DFT results

hybrid DFT (HSE06) gives a tin substitutional on indium (site 3 of 5) in triclinic In5GaP2Sb4 (space group P1) (1 out of 10) a substitution energy of 0.94 eV.
hybrid DFT (HSE06) predicts that a tin substitutional on antimony in tetragonal BaLaSb (space group I4/mmm) (1 out of 10) has a substitution energy of 0.87 eV.
PET-OMat-S (machine-learned potential) gives Sb substituting for Zn (site 1 of 2) in CdZn2S3 (space group R3m) (1 in 8) a substitution energy of 2.93 eV.
DFT (r2SCAN) gives S substituting for C (site 3 of 3) in TaNb5C6 (space group R32) (1 in 12) a substitution energy of 0.89 eV.
DFT-PBEsol predicts that a bismuth substitutional on selenium in monoclinic TlAuSe (space group C2/m) (1 out of 12) has a substitution energy of 1.23 eV.
hybrid DFT (HSE06) predicts that a tin substitutional on platinum in L12 Pt3In (space group Pm-3m) (1 out of 24) (remark: doubtful) has a substitution energy of -0.98 eV.
DFT (r2SCAN) predicts that a sulfur substitutional on fluorine (3-fold site) in orthorhombic KCd2F5 (space group Immm) (1 out of 20) has a substitution energy of 5.07 eV.
SevenNet-l3i5 (machine-learned potential) gives a zinc substitutional on antimony in a sheet of SbBO3 (1 out of 6) a substitution energy of 1.40 eV.